Calculated properties

Crystal	Space group	Method	Unit-cell parameter a [Å]	Density ρ [g/cm3]	Mean nearest-neighbor separation [Å]	Shortest interatomic distance d_min [Å]
In2NZr6	Fm-3m, #225	DFT (r2SCAN)	9.006	7.192	2.477	2.275